Calculated properties

crystal  space group  system  method  result
GeMg₈Sb (012) surface  Pmmm, #47  -  r2SCAN+rVV10  surface formation energy 0.72 J/m²
BC₄Zr₅  I4/m, #87  -  r²SCAN  formation energy per atom -0.89 eV per atom
lithium cyanamide (Li₂CN₂)  R3̄, #148  (112̄0) face  r²SCAN  surface formation energy 0.44 J/m²
OSi₈Y  R3̄m, #166  -  r²SCAN  shear modulus G 68 GPa; elastic modulus (E) 167 GPa
2H-SiC  P63mc  -  PBEsol, with HSE06's band energies  acoustic scattering fraction of the p-type resistivity ρac/ρ (nearest 5%) 50 %; momentum relaxation time τm for holes 94 fs; μp ∥ c (uniaxial crystal) 120 cm²/(V s); hole mobility along the highest-mobility axis (full matrix elements) 150 cm²/(V s); p-type Seebeck coefficient magnitude predicted by that model for 10¹⁸ carriers/cm³ 520 μV/K; HSE06 valence-band density-of-states mass 1.66 mₑ
VB4  Pnnm  -  Meep, on r2SCAN  wire-grid PER at 365 nm 27.0 dB; transmission of the wire grid at 365 nm 65 %
Er₂GaHg₃  P3m1, #156  -  r²SCAN  phonon-limited resistivity at 300 K along the most conductive direction (r2SCAN) 68.80 micro-ohm cm; resistivity anisotropy ρ_max/ρ_min (r2SCAN) 1.05; phonon contribution to the resistivity at 77 K (Ziman formula, r2SCAN meta-GGA) 16.05 micro-ohm cm; phonon-limited (1/ρ)(dρ/dT) at T = 300 K from r2SCAN 0.339 % per K; Drude scattering time τ at 300 K 7.7 fs; ħω_p (r²SCAN) 3.02 eV
As₃GeHfTa  Pmm2, #25  -  GGA-PBEsol  magnetic moment 0.00 μ_B/atom